monoclinic HfO2 (P21/c), Sn on Hf's site next to W on Hf's site, charge -1, spin 1/2, about C1 symmetry, nucleus: O with 3 Hf at 2.12 to 2.19 Å and 1 Sn at 2.33 Å, 5.57 Å from the atom with the most spin
functional: DD-PBE0 on HSE06 geometries
remark: this charge is never the stable one; may be spin-contaminated
isotropic hyperfine parameter a for ¹⁷O: 94.6 MHz
A_dip(¹⁷O) (A∥ = A_iso + 2A_dip): 10.8 MHz
electric quadrupole interaction constant eQV_zz/h of O-17: -0.76 MHz
N↑ − N↓ in the atom's Voronoi cell: -0.086 electrons

zinc oxide, substitutional Pb impurity at the Zn site (Pb_Zn), charge +1, spin 1/2, about C3v symmetry, nucleus: O with 4 Zn at 1.98 to 2.02 Å, 3.16 Å from the atom with the most spin
functional: DFT-HSE06
isotropic hyperfine parameter a for ¹⁷O: -3.29 MHz
A_dip(¹⁷O) (A∥ = A_iso + 2A_dip): -1.75 MHz
electric quadrupole interaction constant eQV_zz/h of O-17: 0.39 MHz
η_EFG: 0.00
N↑ − N↓ in the atom's Voronoi cell: 0.010 electrons
PAW-sphere p spin population of the atom: 0.007 electrons

HfZrO4 (Pc), Sc on Hf's site next to a vacancy of O, polar orthorhombic phase, Hf and Zr in alternate (001) planes, charge +2, spin 1/2, on the O site with 2 Hf and 1 Zr at a mean 2.11 Å, about C1 symmetry, nucleus: O with 1 Hf at 2.06 Å, 1 Sc at 2.10 Å and 1 Zr at 2.20 Å, 2.72 Å from the atom with the most spin
functional: DD-PBE0 on HSE06 geometries
isotropic hyperfine parameter a for ¹⁷O: -3.89 MHz
A_dip(¹⁷O) (A∥ = A_iso + 2A_dip): -4.72 MHz
N↑ − N↓ in the atom's Voronoi cell: 0.025 electrons

monoclinic gallium oxide, F-Li pair (F_O–Li_Ga), charge +2, spin 3/2, on the Ga site with 4 O at a mean 1.84 Å and the O site with 4 Ga at a mean 2.01 Å, about Cs symmetry, nucleus: O with 1 Li at 1.88 Å and 2 Ga at 2.02 Å, with the most spin
functional: DFT-HSE06
remark: the ground state is unsure
isotropic hyperfine parameter a for ¹⁷O: -16.4 MHz
A_dip(¹⁷O) (A∥ = A_iso + 2A_dip): -44.6 MHz
electric quadrupole interaction constant eQV_zz/h of O-17: -14.9 MHz
η_EFG: 0.18
N↑ − N↓ in the atom's Voronoi cell: 0.924 electrons
atomic s spin population ρs (PAW sphere): 0.013 electrons

α-Al2O3 (R-3c), Rh on Al's site, charge -1, spin 1/2, about C1 symmetry, nucleus: O with 3 Al at 1.82 to 1.98 Å and 1 Rh at 2.07 Å, 2.07 Å from the atom with the most spin
functional: PBEsol on HSE06 geometries
isotropic hyperfine parameter a for ¹⁷O: -14.3 MHz
A_dip(¹⁷O) (A∥ = A_iso + 2A_dip): -2.89 MHz
electric quadrupole interaction constant eQV_zz/h of O-17: 2.58 MHz
N↑ − N↓ in the atom's Voronoi cell: 0.014 electrons

α-quartz silica (#154), Zr-K pair (Zr_Si–K_i), charge 0, spin 1/2, about C1 symmetry, nucleus: O with 2 Si at 1.62 Å, 3.31 Å from the atom with the most spin
functional: PBEsol on HSE06 geometries
remark: this charge is never the stable one
isotropic hyperfine parameter a for ¹⁷O: -26.0 MHz
A_dip(¹⁷O) (A∥ = A_iso + 2A_dip): -0.58 MHz
electric quadrupole interaction constant eQV_zz/h of O-17: -5.05 MHz
N↑ − N↓ in the atom's Voronoi cell: 0.019 electrons

baddeleyite (zirconia), Sr-Ta pair (Sr_Zr–Ta_Zr), charge 0, spin 1/2, about C1 symmetry, nucleus: O with 1 O at 2.09 Å and 4 Zr at 2.22 to 2.47 Å, 2.09 Å from the atom with the most spin
functional: PBEsol on HSE06 geometries
remark: this charge is never the stable one
isotropic hyperfine parameter a for ¹⁷O: -58.5 MHz
A_dip(¹⁷O) (A∥ = A_iso + 2A_dip): -63.6 MHz
electric quadrupole interaction constant eQV_zz/h of O-17: -5.84 MHz
N↑ − N↓ in the atom's Voronoi cell: 0.407 electrons

rutile germanium dioxide, substitutional Fe impurity at the Ge site (Fe_Ge), charge -1, spin 5/2, about D2h symmetry, nucleus: O with 3 Ge at 1.87 to 1.89 Å, 4.37 Å from the atom with the most spin, mean of 2 alike
functional: r2SCAN on HSE06 geometries
remark: in a test radical the isotropic part was over 25% off the all-electron value
isotropic hyperfine parameter a for ¹⁷O: -2.11 MHz
A_dip(¹⁷O) (A∥ = A_iso + 2A_dip): -0.29 MHz